DFT results

| Crystal | Space group | Case | Functional | Largest lasting moment of a d shell in the paramagnet [μB] | Largest instantaneous moment of a d shell [μB] |
|---|---|---|---|---|---|
| inverse Heusler Mn2CoAl | - | Na(Al) defect, site fraction 1/8 | PBEsol+DMFT | 2.431 | 2.886 |
| Fe5Ga (100) surface | C2/m | film thickness 10.4 Å | PBEsol+DMFT | 2.602 | 2.794 |